BiAg3Mg4 [P4/mmm]; r2SCAN; volume: 20.1 Å³/atom
PaTe [Pm-3m]; r2SCAN+rVV10; volume: 26.6 Å³/atom
AlCuSbCl [Pmm2]; HSE06; volume: 25.8 Å³/atom
Ga8P6Se2S [C2221]; a fit to the RPA's screening (on r2SCAN's bands); screening wave vector: 1.22 Å⁻¹
Cs2Se2 [Immm]; PBEsol; volume: 46.3 Å³/atom
lithium tetraiodoaluminate [I-4]; r2SCAN+rVV10; total magnetic moment per atom: 0.00 μB per atom
CoNiF6 [R-3]; r2SCAN+U; site magnetic moment (max.): 1.71 Bohr magnetons; net magnetization: 0.40 T; energy gain of the FM state over the most stable alternative spin configuration: 13 meV per magnetic atom
strontium azide [Fddd]; at 0 K, the Pockels tensor; largest clamped electro-optic coefficient: 0.00 pm/V; maximum ratio of clamped n³r to the dielectric constant in the field direction: 0.00 pm/V; clamped (n³r)_max: 0.0 pm/V